Simulation summary

[PET-OMat-S+D3(BJ) (machine-learned potential)] SbGa3Se6 in P21/m, no. 11: V/N = 24.3 Å^3/atom
[HSE06+D3] CH4N2Te in P21/c, no. 14: V/N = 15.0 Å^3/atom
[MACE-MPA-0+D3(BJ) (machine-learned potential)] NaLi2Rh3Se6 in R-3, no. 148: V/N = 18.5 Å^3/atom
[PET-OMAD-S+D3(BJ) (machine-learned potential)] Nb3TeI7 in P3m1, no. 156, uniaxial [11-20] strain of -0.8%: V/N = 28.5 Å^3/atom